| Crystal | Symmetry | System | Functional | Remark | Energy relative to the zinc blende structure [meV/atom] |
|---|---|---|---|---|---|
| wurtzite BeS | P63mc | - | DFT (PBEsol) | - | 5.75 |
| rock-salt MgSe | - | - | DFT (PBE) | - | -19.74 |
| rock-salt BP | - | - | SevenNet-l3i5 (machine-learned potential) | - | 1192 |
| wurtzite ZnSe | P63mc, hexagonal | - | rSCAN | doubtful: it includes the strain energy of another functional's geometry | 4.88 |
| rock-salt CdS | - | input structure: Pmmn, No. 59 | LDA (VWN) | doubtful: it includes the strain energy of another functional's geometry | 70.01 |
| ZnO | - | - | DFT (PBEsol) | - | -6.83 |
| B1 GaP | - | - | DFT-LDA | doubtful: it includes the strain energy of another functional's geometry | 347.9 |
| wurtzite ZnTe | - | - | PET-MAD-S 1.6 (machine-learned potential) | - | 7.39 |
| wurtzite InSb | P63mc, hexagonal | - | DFT (PBEsol) | - | 8.55 |
| wurtzite GaSb | P63mc | - | DFT (PBEsol) | doubtful: it includes the strain energy of another functional's geometry | 9.96 |
| wurtzite GaAs | P63mc, hexagonal | - | DFT-LDA | doubtful: it includes the strain energy of another functional's geometry | 12.73 |
| wurtzite ZnS | - | - | r2SCAN+D3(BJ) | - | 2.85 |
| NiAs-type BeTe | - | - | RPBE | doubtful: it includes the strain energy of another functional's geometry | 499.6 |
| BeSe | Fm-3m | - | DFT (PBE) | doubtful: it includes the strain energy of another functional's geometry | 546.6 |
| cubic AlN | Fm-3m, cubic | - | DFT (PBEsol) | - | 81.13 |
| rock-salt InP | - | - | DFT (PBE) | doubtful: it includes the strain energy of another functional's geometry | 240.8 |
| WZ AlAs | - | - | GFN1-xTB (tight binding) | - | -0.02 |
| rock-salt CdTe | Fm-3m | - | r2SCAN meta-GGA | doubtful: it includes the strain energy of another functional's geometry | 169.9 |
| cubic MnN | Fm-3m, cubic | - | PET-OMat-S (machine-learned potential) | - | 119.4 |
| tetragonal AlSb | I-4m2, tetragonal | - | PET-OMAD-S (machine-learned potential) | - | 163.1 |
| rock-salt InN | Fm-3m, cubic | relaxed from the rocksalt structure | PET-OMAD-S (machine-learned potential) | - | 154.4 |
| wurtzite InAs | - | - | PBE+D3(BJ) | doubtful: it includes the strain energy of another functional's geometry | 9.62 |
| cubic MgTe | Fm-3m, cubic | initial structure: P3221 | r2SCAN+D3(BJ) | doubtful: it includes the strain energy of another functional's geometry | 32.76 |
| wurtzite BAs | P63mc, hexagonal | - | PET-OMAD-S (machine-learned potential) | - | 11.61 |